Simulation summary

DFT-LDA gives a sheet of MnPSe3 a cell length a of 6.098 Å, an average distance from each atom to its closest neighbor of 2.307 Å and a geometric thickness (center to center of the outermost atoms) of 2.906 Å.
PET-MAD-S 1.6 (machine-learned potential) gives TaW6 (I4/mmm) a formation energy of -0.04 eV/atom.
DFT-LDA predicts that Sc2InAlO6 (R3) (+2% biaxial strain in the (0001) plane, other dimensions held) has a computed energy band gap of 3.52 eV.
GGA-PBE predicts that F4RbY (R-3m) has an average electron effective mass of 0.53 m_0.